Computed values

[r2SCAN meta-GGA] rhombohedral Hf3S8Ti in R-3m (remark: doubtful: the cell and its end members may not have kept one structure): ΔE_mix vs. Fd-3m TiS2 and Fd-3m HfS2 = 8.001 meV/atom